r²SCAN + harmonic transition-state theory run on rhodium aluminide [No. 221], migration of the hydrogen interstitial, over-barrier hopping only (remark: not checked against measurements) finished: common logarithm of the diffusion constant in m² s⁻¹ at 100 °C = -11.5, common logarithm of the diffusion constant in m² s⁻¹ at 400 °C = -9.3, common logarithm of the diffusion constant in m² s⁻¹ at 800 °C = -8.3, activation energy for diffusion from the Arrhenius slope at 400 °C = 0.36 eV, log₁₀[D₀/(m² s⁻¹)] at 400 °C = -6.6